Computed values

HSE gives Ni_i in wurtzite gallium(III) nitride [P63mc] (charge +2, spin 1, about C3v symmetry, nucleus: Ga with 4 N at 1.93 to 2.01 Å, 3.93 Å from the atom with the most spin, mean of 3 alike) (remark: the isotropic part lacks core polarization) a Fermi contact term for ⁶⁹Ga of 6.65 MHz and an axial hyperfine coupling constant b of ⁶⁹Ga (with A∥ = a + 2b) of 1.56 MHz.

HSE gives the C_O–H_i pair in monoclinic gallium(III) oxide (charge 0, spin 1/2, on the O site with 3 Ga at a mean 1.91 Å, about Cs symmetry, nucleus: Ga with 3 O at 1.84 to 1.88 Å and 1 C at 1.91 Å, 1.91 Å from the atom with the most spin) (remark: this charge is never the stable one; the isotropic part lacks core polarization) a Fermi contact term for ⁶⁹Ga of -147 MHz and an axial hyperfine coupling constant b of ⁶⁹Ga (with A∥ = a + 2b) of 3.31 MHz.

HSE gives the Li_Zn–Si_Ga pair in IGZO (InGaZnO4) [P2/m] (Ga and Zn ordered in rows, charge +1, spin 1/2, about C1 symmetry, nucleus: Ga with 4 O at 1.84 to 1.87 Å, 2.66 Å from the atom with the most spin) (remark: the isotropic part lacks core polarization) a Fermi contact term for ⁶⁹Ga of -31.4 MHz and an axial hyperfine coupling constant b of ⁶⁹Ga (with A∥ = a + 2b) of -0.22 MHz.